Simulation summary

At the r2SCAN level, YMnCoB2 (I-4m2) shows a magnetization of 0.42 T and a spin polarization at EF of -15 %.